crystal & space group & case & functional & result \\
\hline
LaPd & Pnma & on the lattice of PuPd & DFT (r2SCAN) & density of states within about 0.2 eV of the Fermi level 0.698 states/eV per atom \\
HfSTe & Aem2 & +2.25% shear strain between [001] and [010] & r²SCAN+D3(BJ) & density of states within about 0.2 eV of the Fermi level 0.130 states/eV per atom; energy relative to the unstrained cell 1.859 meV/atom; shear stress 0.964 GPa \\